1. hcp Al in P63/mmc, (10-10) surface, 9.8 Å film: revPBE+D3(BJ) computed band gap 0.00 eV; vs lab value: bulk Al (phase not stated): band gap 0 eV (a metal, no gap)
2. tetragonal Si₂CGe in P4̄m2, tetragonal, neutral antisite C on the Ge sublattice (CGe), 32-atom cell: DFT-PBEsol mean outward shift of the defect site's first shell of neighbours -0.352 Å, largest shift of a host atom 0.355 Å